Simulation summary

formula, space group, method, result
Hf₆CuSn₂, "P6̄2m, hexagonal", DFT-r2SCAN, product of resistivity and electron mean free path along the least favourable axis 45.3 ×10⁻¹⁶ Ω m²
La2ScAg3, P4/mmm, DFT-r2SCAN, real dielectric function ε1(633 nm) -4.2; Im(ε) at 633 nm 11
TiTaAlC, "P6̄m2, hexagonal", DFT-r2SCAN, rigidity modulus 133 GPa; modulus of elasticity 319 GPa; Poisson's ratio 0.20; density 7.94 g/cc; bulk modulus (K) 178 GPa; AU 0.04
NbIn, "I4/mmm, tetragonal", DFT-r2SCAN, average Bader charge of Nb 0.29 e; average Bader charge of In -0.29 e